SrCaNCl in P-3m1 by DFT-LDA => elastic constant C13 35.11 GPa, elastic constant C33 124.6 GPa, elastic constant C44 36.09 GPa, Poisson's ratio (Hill average) 0.250, longitudinal speed of sound in a polycrystal 5.680 km/s, transverse speed of sound in a polycrystal 3.278 km/s
intermetallic MgScTi in P3m1 by GGA-PBEsol => elastic constant C13 19.65 GPa, elastic constant C33 149.3 GPa, elastic constant C44 28.34 GPa, Drude plasma energy (mean over directions) 2.204 eV, Drude plasma energy (in the basal plane) 2.337 eV, Drude plasma energy (along c) 1.910 eV
CsMg4SbBi2 in P4/mmm by GGA-PBEsol => elastic constant C13 11.30 GPa, elastic constant C33 30.83 GPa, elastic constant C44 11.68 GPa, Poisson's ratio (Hill average) 0.229, longitudinal speed of sound in a polycrystal 2.927 km/s, transverse speed of sound in a polycrystal 1.734 km/s
lutetium tantalum carbide (LuTaC2) in R-3m by GGA-PBEsol => elastic constant C13 126.2 GPa, elastic constant C33 438.3 GPa, elastic constant C44 189.7 GPa, Drude plasma energy (mean over directions) 3.368 eV, Drude plasma energy (in the basal plane) 3.295 eV, Drude plasma energy (along c) 3.510 eV